Simulation summary

compound; symmetry; system; functional; remark; result
amorphous gallium zinc oxide with an atomic Ga:Zn ratio of 5:1; -; O atom (neighbours Ga at 1.83 Å (which has 4 O), Ga at 1.87 Å (5 O), Ga at 1.88 Å (4 O)), defect-free, quenched sample 4; LAK ΔSCF on r²SCAN geometries; "not checked against measurements; a learned potential made the glass"; core-level O 1s binding-energy shift (relative to its element's mean in the defect-free film) 0.44 eV
gaseous Hf(vinyl)(NMe2)3; -; name: tris(dimethylamido)(vinyl)hafnium; binary-encounter-Bethe (BEB) theory on Hartree-Fock orbitals with an ωB97M-V threshold; not checked against measurements; "peak total electron-impact ionization cross section 32.8 Å²; electron energy at the peak of the ionization cross section 74 eV"
adsorbed Mg monomer on ML 1T-HfS2; -; -; transition-state theory on r²SCAN+rVV10; "this method missed its lab check on barriers; may depend on the cell and k-mesh"; "rate per path of hopping in the easiest direction (25 °C) 1.9e+06 s⁻¹; rate per path of hopping in the easiest direction (100 °C) 4.5e+07 s⁻¹; rate per path of hopping in the easiest direction (250 °C) 1.7e+09 s⁻¹; rate per path of hopping in the easiest direction (400 °C) 1.3e+10 s⁻¹"
BAs; F-43m; in shear on (111) along [1-10], other stresses relaxed; DFT (PBEsol); -; "true shear stress (at 1.4% shear strain) 1.62 GPa; true shear stress (at 3.5% shear strain) 4.01 GPa; true shear stress (at 7% shear strain) 7.89 GPa; true shear stress (at 10.5% shear strain) 11.4 GPa; true shear stress (at 14% shear strain) 14.2 GPa; true shear stress (at 17.5% shear strain) 16.4 GPa"